Calculated properties

compound	space group	system	method	γ_surf [J m⁻²]
hexagonal Zr5CuSn3	#193	(0001) face	DFT-r2SCAN	1.59